NaTl2USe4 [P2/m]; r2SCAN+rVV10; m*_DOS (electrons) 5.6 m_0; conduction-band effective DOS at room temperature 3.4e+20 per cm³; gap to the next-higher conduction band in the same spin channel 0.07 eV; hole effective mass m_h* 1.1 m_0; effective hole mass for density of states calculations 1.7 m_0; effective density of states at the valence band edge at room temperature 5.7e+19 per cm³
SrAlSbO5 [C2/c]; r2SCAN; occupation n_2p per O atom 5.2; occupied O 2p band center relative to the valence band maximum -2.01 eV
Sr2P4O12·6H2O [P-1]; r2SCAN; occupation n_1s per H atom 0.4; occupied H 1s band center relative to the valence band maximum -6.05 eV; occupation n_3p per P atom 1.1; occupied P 3p band center relative to the valence band maximum -5.23 eV; occupation n_2p per O atom 5.0; occupied O 2p band center relative to the valence band maximum -2.63 eV
Mn2AsO6 [P4_2/mnm]; r2SCAN+U; principal component of the electric field gradient at the manganese site 2.47 ×10²¹ V/m²; η_Q(Mn) 0.71; Mn NQCC (absolute value) 19.7 MHz; highest-frequency Mn NQR line 5.47 MHz; principal component of the electric field gradient at the arsenic site 5.17 ×10²¹ V/m²; η_Q(As) 0.57